When a Li atom occupying a Ga lattice site (Li_{Ga}) (9-fold site) in Nb₅Ga₄ [P6₃/mcm, no. 193] (1 in 16) is calculated with r²SCAN, the ΔE_sub is 2.4 eV.